Computed values

Cd2TiSnO6 in R3 by MACE-MPA-0 (machine-learned potential) -> polycrystalline transverse sound velocity 2.504 km/s, Debye temperature from elastic constants 358.1 K
ordered Cs0.25K0.75Cl in Pm-3m by PET-MAD-S 1.6 (machine-learned potential) -> polycrystalline transverse sound velocity 2.037 km/s, Debye temperature from elastic constants 206.2 K